Simulation summary

- a-InGaZnO4, Zn atom (bonded to 5 O; 3.54 Å from the defect) at an O vacancy holding one H (charge -1; as H on metal; the missing O was bonded to 1 In and 3 Zn; nearest metals In at 1.4 Å, Zn at 2.2 Å, Zn at 2.4 Å, Zn at 3.0 Å and In at 3.2 Å): r²SCAN (remark: such values missed their lab check; a learned potential made the glass; metals trap two of the electrons, and in HSE06 such forms are almost never as stable as charge +1; includes a lasting rearrangement of the glass; the sign means little, as η is near 1) ⁶⁷Zn NMR quadrupolar coupling parameter C_Q -7.9 MHz, asymmetry parameter η of the electric field gradient tensor 0.96